When orthorhombic TaNb₂W₂ (Cmcm, no. 63) is calculated with r2SCAN, the Fermi-level density of states g(EF) in the presence of SOC is 0.88 per eV per atom and the spin-orbit-corrected cohesive energy E_coh is 7.13 eV/atom.